Q: What does DFT-r2SCAN give for Zr8C3N2 in C2/m (remark: metallic, and in good metals electrons carry most of the heat)?
A: The bulk/shear modulus ratio is 1.66, the speed of sound (longitudinal) is 6.70 km s⁻¹, the shear-wave speed cs is 3.88 km s⁻¹, the mean sound velocity vm is 4.30 km s⁻¹, the Debye characteristic temperature is 512 K and the minimum lattice contribution to the thermal conductivity is 1.3 W/m·K.

Q: What does DFT-r2SCAN give for YAg5Zn2 in Immm (remark: metallic, and in good metals electrons carry most of the heat)?
A: The bulk/shear modulus ratio is 3.99, the speed of sound (longitudinal) is 3.71 km s⁻¹, the shear-wave speed cs is 1.61 km s⁻¹, the mean sound velocity vm is 1.81 km s⁻¹, the Debye characteristic temperature is 203 K and the minimum lattice contribution to the thermal conductivity is 0.55 W/m·K.

Task: estimate the r²SCAN+rVV10 result for Cs2GeBr2Cl4 in I4/mmm.
Answer: bulk/shear modulus ratio 1.84, speed of sound (longitudinal) 2.62 km s⁻¹, shear-wave speed cs 1.47 km s⁻¹, mean sound velocity vm 1.64 km s⁻¹, Debye characteristic temperature 156 K and minimum lattice contribution to the thermal conductivity 0.32 W/m·K

Task: estimate the DFT-r2SCAN result for Ba7Rh2Ag2 in P-1 (remark: metallic, and in good metals electrons carry most of the heat).
Answer: bulk/shear modulus ratio 2.84, speed of sound (longitudinal) 2.21 km s⁻¹, shear-wave speed cs 1.08 km s⁻¹, mean sound velocity vm 1.22 km s⁻¹, Debye characteristic temperature 107 K and minimum lattice contribution to the thermal conductivity 0.21 W/m·K